{"formula": "Ru", "sg": "P63/mmc", "case": "kink in the close-packed steps (A and B in turn) on the (0001) surface, no reconstruction, from the (-1 4 -3 25) vicinal surface with 8.3 Å wide terraces and a kink-kink distance of 9.4 Å, average of A- and B-type steps", "xc": "RPBE on rescaled PBEsol geometries", "remark": "the same calculation in r2SCAN+rVV10 missed its lab check", "E_kink [meV]": 273, "inverse linear density of thermal kinks estimated at 25 °C with no kink–kink interaction [nm]": 5500, "inverse linear density of thermal kinks estimated at 200 °C with no kink–kink interaction [nm]": 110, "inverse linear density of thermal kinks estimated at 400 °C with no kink–kink interaction [nm]": 15}
{"formula": "F dopant at the O site of amorphous In-Ga-O with cation ratio In:Ga = 1:1", "case": "charge -1, as a fluoride ion, with two electrons trapped near it, with F bonded to Ga at 1.90 Å, Ga at 1.96 Å, Ga at 2.35 Å", "xc": "DFT (r2SCAN)", "remark": "a learned potential made the glass; in a larger cell the conduction band may take its electrons", "highest harmonic frequency from a partial Hessian of the defect atoms only [cm-1]": 486, "net atomic charge of that F from Bader analysis [e]": -0.82}
{"formula": "RhAl", "sg": "Pm-3m", "case": "free-standing 0.58 nm diameter [100] nanowire, periodic Al3Rh3 cell of 6 atoms, current parallel to the wire, at 300 K", "xc": "DFT (r2SCAN)", "remark": "not checked against measurements", "G_ball (ΔE_F = -0.2 eV) [G₀]": 3.87, "G_ball (ΔE_F = -0.1 eV) [G₀]": 3.10, "G_ball (ΔE_F = +0.1 eV) [G₀]": 3.36, "G_ball (ΔE_F = +0.2 eV) [G₀]": 3.02}
{"formula": "gas-phase dissociative ionization e⁻ + Al(NMe3) → Al⁺ + NMe3 + 2 e⁻", "xc": "PBE0-D3(BJ)//ωB97X-D3(BJ)", "remark": "not checked against measurements", "thermodynamic threshold (T = 0 K) [eV]": 6.80}
{"formula": "polar orthorhombic HfO2 (space group 29) with cation-site Sr at 3.12% and compensating O vacancies on 1.56% of the O sublattice", "case": "(111) film, ε_xx = ε_yy = -1%, single SQS cell (Hf31SrO63)", "xc": "DFT (r2SCAN)", "remark": "not checked against measurements", "computed energy gap (counting any defect levels) [eV]": 4.22}
{"formula": "OH-terminated a-WO3 (4.1 OH/nm²) as a model for tungsten native oxide", "case": "reaction O-H* + Ru(EtCp)2 → O-Ru(EtCp)* + EtCpH (Ru(EtCp)2 = bis(ethylcyclopentadienyl)ruthenium) at a full inhibitor layer of acetic acid (bound by AcOH + OH* → C2H3O2* + H2O; 3.4 per nm²), 1.46 nm² surface unit cell", "xc": "optB88-vdW//r²SCAN+rVV10", "remark": "not checked against measurements; one patch of a glass that a learned potential made", "reaction energy from the separated reactants to the adsorbed products [eV]": -0.03, "ΔE_r for non-interacting reactants going to non-interacting products [eV]": 0.46}
{"formula": "hydroxylated α-quartz SiO2(0001) (9.7 geminal silanols/nm²)", "case": "ordered monolayer of the aminosilane C8H21NSi (O-H* + R-SiMe2(NMe2) → O-SiMe2R* + HNMe2, R = butyl), 3.25 molecules/nm², 2 per cell", "xc": "rev-vdW-DF2", "tail gauche bond count [per cell]": 0, "mean number of surface anchoring bonds [per molecule]": 1, "average distance from the adsorbate's Si to the surface O atoms it is bonded to [angstrom]": 1.69}
{"formula": "amorphous mixed oxide of indium, gallium and zinc in the atomic proportions 2:3:1", "case": "O atom (bonded to 2 Ga and 1 Zn; 3.96 Å from the defect) at an O vacancy (charge 0; the missing O was bonded to 2 In and 1 Ga; nearest metals In at 2.2 Å, In at 2.3 Å, Ga at 2.9 Å, In at 3.0 Å and Zn at 3.4 Å)", "xc": "DFT (r2SCAN)", "remark": "not checked against measurements; a learned potential made the glass; it may ionize in a larger cell; with the core hole its sign may differ", "initial-state ΔBE(O 1s) vs. the O mean in the defect-free film [eV]": -0.38, "defect-induced initial-state shift in the O 1s binding energy of the same atom [eV]": 0.18}
{"formula": "amorphous mixed oxide of indium, gallium and zinc in the atomic proportions 1:3:2", "case": "Zn atom (bonded to 5 O at 2.02 to 2.22 Å), no defects, quench #7", "xc": "DFT (r2SCAN)", "remark": "such values missed their lab check; a learned potential made the glass", "C_Q(⁶⁷Zn) [MHz]": 9.3, "EFG tensor asymmetry": 0.75}
{"formula": "amorphous InZnO_x (In/Zn = 1/3)", "case": "O atom (of a hydroxyl; neighbours Zn at 2.05 Å (which has 4 O), Zn at 2.09 Å (4 O), Zn at 2.13 Å (5 O); H at 0.968 Å; 0.97 Å from the defect) at interstitial H (charge +1; as a hydroxyl; nearest metals Zn at 2.3 Å, Zn at 2.4 Å, Zn at 2.5 Å, Zn at 2.6 Å and Zn at 2.7 Å), smeared by 1 eV, energy axis anchored to the peak position measured for ZnO", "xc": "LAK with a full core hole on r²SCAN geometries", "remark": "not checked against measurements; a learned potential made the glass", "O K-edge absorption intensity at the top of peak 1 of 2 (as a cross section) [Mb]": 1.19, "O K-edge XAS peak cross-section (peak 2 of 2) [Mb]": 1.06}
{"formula": "HfIr3B4", "sg": "P63/m", "case": "r2SCAN-optimized geometry", "xc": "r²SCAN with spin–orbit coupling + Boltzmann transport with a constant mean free path", "remark": "the same calculation in r2SCAN missed its lab check; so anisotropic that a polycrystal's value can lie far from the mean", "low-field ordinary Hall constant at 295 K for a field applied along the a direction (positive if hole-like) [×10⁻¹⁰ m³/C]": -8.03, "ordinary weak-field Hall coefficient at 295 K with the field along the c axis (negative for electron-like carriers) [×10⁻¹⁰ m³/C]": -0.544, "ordinary Hall effect (OHE) coefficient averaged over orientations at 295 K (weak field, negative for electrons) [×10⁻¹⁰ m³/C]": -5.54}
{"formula": "gaseous Ru(CO)4(NMe3)⁺", "case": "doublet, cation of: tetracarbonyl(trimethylamine)ruthenium", "xc": "ωB97X-D3(BJ)", "zero-point vibrational energy [eV]": 4.315}
{"formula": "amorphous In-Ga-Zn oxide (In:Ga:Zn = 1:1:2)", "case": "Ga atom (bonded to 4 O; 3.17 Å from the defect) at an O vacancy holding one H (charge -1; as H on metal; the missing O was bonded to 2 Ga and 1 Zn; nearest metals In at 1.8 Å, Zn at 2.1 Å, Ga at 2.7 Å, In at 3.0 Å and Ga at 3.1 Å)", "xc": "LAK on r²SCAN geometries", "remark": "such values missed their lab check; a learned potential made the glass; it may ionize in a larger cell; metals trap two of the electrons, and in HSE06 such forms are almost never as stable as charge +1", "⁷¹Ga QCC (C_Q) [MHz]": -12.3}
{"formula": "SiF4 on clean anatase TiO2(101)", "case": "intact molecule, surface coverage 0.86 nm^-2", "xc": "ωB97M-V//r²SCAN+rVV10", "remark": "not checked against measurements; at best metastable, as a reacted form is lower in r2SCAN+rVV10", "adsorption energy, defined as E(adsorbate/surface) − E(surface) − E(free adsorbate) [eV]": -0.75}
{"formula": "the gas-phase reaction ZrCl4(PMe3) → ZrCl4 + PMe3", "xc": "CCSD(T)//PBE0-D3(BJ)", "remark": "not checked against measurements", "ΔH_diss(298 K) of the bond [kJ/mol]": 97.2}
{"formula": "YPdGa2", "sg": "Cmcm", "case": "r2SCAN structure, axes a < c < b", "xc": "HSE06 + Boltzmann transport with a constant mean free path", "remark": "the same calculation in r2SCAN missed its lab check", "low-field ordinary Hall constant at 295 K for a field applied along the a direction (positive if hole-like) [×10⁻¹⁰ m³/C]": 3.20, "ordinary Hall coefficient R_0 at 295 K in a weak field parallel to b (negative for electron-like carriers) [×10⁻¹⁰ m³/C]": 5.47, "ordinary weak-field Hall coefficient at 295 K with the field along the c axis (negative for electron-like carriers) [×10⁻¹⁰ m³/C]": 3.57, "ordinary Hall effect (OHE) coefficient averaged over orientations at 295 K (weak field, negative for electrons) [×10⁻¹⁰ m³/C]": 4.08}
{"formula": "amorphous In-Ga-Zn oxide (In:Ga:Zn = 1:1:4)", "case": "O atom (bonded to 1 In, 1 Ga and 1 Zn; 3.70 Å from the defect) at an O vacancy holding two H (charge 0; as two H on metals; the missing O was bonded to 1 Ga and 2 Zn; nearest metals Zn at 1.8 Å, Zn at 1.9 Å, Ga at 2.4 Å, Zn at 3.3 Å and Ga at 3.3 Å)", "xc": "DFT (r2SCAN)", "remark": "such values missed their lab check; a learned potential made the glass", "¹⁷O C_Q [MHz]": 5.04, "EFG tensor asymmetry": 0.33}
{"formula": "Zr(NMe2)4 adsorbed on bare Cu(111)", "case": "intact molecule, surface coverage 0.67 nm^-2", "xc": "r²SCAN+rVV10", "minimum Zr-Cu distance between adsorbate Zr and surface Cu [angstrom]": 3.04, "minimum N-Cu distance between adsorbate N and surface Cu [angstrom]": 2.15, "largest change in Zr–N bond distance upon adsorption [angstrom]": 0.100, "largest change in C–N bond distance upon adsorption [angstrom]": 0.022}
{"formula": "InN(0001)-(2×2):H with N adatoms", "case": "reaction Mg(C5H5)2(g) + H* → MgC5H5* + C5H6(g) (exchange with a surface group; the molecule's C atom bonds to the surface group's H atom, and the rest of the molecule stays on the surface) at a surface N adatom, surface cell area 1.30 nm²", "xc": "rev-vdW-DF2//r²SCAN+rVV10", "remark": "not checked against measurements; a barrierless path may exist; a higher saddle may lie on the way; the saddle covers only a later part of the step", "surface reaction barrier from the adsorbed reactant, E_act [eV]": 1.36, "relative energy of the transition state (zero = separated reactants) [eV]": 0.40, "reverse reaction barrier relative to the adsorbed product state [eV]": 0.35, "ΔE‡_overall, largest rise from any state to a subsequent one, desorption step included [eV]": 1.56}
{"formula": "2H-MoTe2 (P63/mmc) containing 1.6×10²¹ cm⁻³ substitutional P_Te defects (6.25% of Te sites)", "case": "layered bulk, neutral dopants in a periodic supercell, undoped r2SCAN+rVV10 lattice parameters, without SOC", "xc": "HSE06 on r²SCAN+rVV10 geometries", "remark": "not checked against measurements; its carriers are neither clearly free nor bound; the valence band edge is ill-defined", "doping-induced shift of the lowest sublevel of the split valence band edge [eV]": -0.361, "weight of the lowest split VBM level in the spectral function [%]": 49, "energy shift upon doping of the second-lowest component of the split valence band maximum [eV]": 0.814, "SW of the 2nd-lowest VBM sublevel [%]": 45}
{"formula": "gas-phase ion-pair dissociation e⁻ + SiF(OH)2 → Si(OH)2⁺ + F⁻ + e⁻", "xc": "B2GP-PLYP-D3(BJ)//ωB97X-D3(BJ)", "remark": "not checked against measurements", "thermodynamic threshold (T = 0 K) [eV]": 10.19}
{"formula": "clean (111) surface of iridium", "case": "surface Ir atom (bonded to H and 9 Ir, and to Ge of the adsorbate; 0.1 Å above the adsorbate-free surface's top heavy atom; one of 3 alike) beside reacted GeH4 (split into GeH (on Ir) and 3 × H (on Ir)), adsorbed at a surface density of 0.98 × 10¹⁴ per cm²", "xc": "r²SCAN ΔSCF on r²SCAN+rVV10 geometries", "remark": "its lab check passed, but had no case like this; other products may be lower", "Ir 4f7/2 XPS peak position on a Fermi-referenced binding-energy scale calibrated with one measured line [eV]": 60.49, "iridium 4f7/2 core-electron binding energy shift (ΔCEBE) from the same level in the substrate [eV]": -0.32, "Ir 4f7/2 core-level shift excluding final-state screening, relative to the same line of the substrate [eV]": -0.45, "final-state relaxation term in BE(Ir 4f7/2) − BE(substrate Ir 4f7/2) [eV]": 0.13}
{"formula": "dissociation of adsorbed SiH3N(CH3)2 into SiH2N(CH3)2* and H* on Si-terminated CoSi2(111)", "xc": "rev-vdW-DF2", "remark": "not checked against measurements", "reaction energy relative to isolated adsorbed species, without coadsorbate interactions [eV]": -1.11}
{"formula": "polar orthorhombic (Pca21) ZrO2 with Y on 6.25% of the cation sites, compensating vacancies on 1.56% of the O sites and uncompensated vacancies on 1.56% of the O sites", "case": "stress-free, one quasi-random Zr30Y2O62 cell", "xc": "DFT-PBEsol", "remark": "not checked against measurements", "a-axis lattice parameter [angstrom]": 5.260, "b lattice parameter [angstrom]": 5.063, "cell parameter c [angstrom]": 5.093}